DFT results

According to r²SCAN+rVV10, an In-on-vanadium substitution (In_V) (10-fold site) in SrV3O7 (space group Pmmn, no. 59) (1/12 substitution) has a calculated max. energy gap near EF of 0.605 eV and a calculated electronic gap between occupied and empty levels of 0.170 eV.

At the r²SCAN level, As substituting for Se (site 2 of 3) in Pb6Se5Te (space group Pmmm) (1 in 20) shows a unit-cell edge length a of 4.395 Å, a unit-cell parameter b of 6.241 Å, a c of 13.21 Å, an average bond length at the dopant site (6 nearest neighbors) of 3.001 Å and a ΔV/V (per-atom volumes) of -0.758 %.